When barium yttrium silver sulfide (BaYAgS3) (space group Cmcm) is calculated with r2SCAN, the field gradient Vzz (Ag) is -3.13 ×10²¹ V/m², the field gradient's asymmetry (Ag) is 0.83, the field gradient Vzz (Ba) is -1.07 ×10²¹ V/m², the field gradient's asymmetry (Ba) is 0.54, the quadrupole coupling size (Ba) is 6.09 MHz and the highest NQR line (Ba) is 3.19 MHz.
When barium silver indium germanide (BaAgIn2Ge) (space group Imm2) is calculated with r2SCAN, the field gradient Vzz (Ge) is 4.54 ×10²¹ V/m², the field gradient's asymmetry (Ge) is 0.98, the quadrupole coupling size (Ge) is 21.5 MHz and the highest NQR line (Ge) is 3.29 MHz.
We ran r²SCAN+rVV10 on C14H12Ag2N8S2 (space group Aea2) and found that its field gradient Vzz (Ag) is 6.36 ×10²¹ V/m², its field gradient's asymmetry (Ag) is 0.75, its field gradient Vzz (S) is 20.5 ×10²¹ V/m², its field gradient's asymmetry (S) is 0.18, its quadrupole coupling size (S) is 34.4 MHz and its highest NQR line (S) is 17.3 MHz.
When calcium aluminum antimonide (Ca5Al2Sb6) (space group Pbam) is calculated with r²SCAN+rVV10, the field gradient Vzz (Al) is 1.45 ×10²¹ V/m², the field gradient's asymmetry (Al) is 0.19, the quadrupole coupling size (Al) is 5.15 MHz and the highest NQR line (Al) is 1.53 MHz.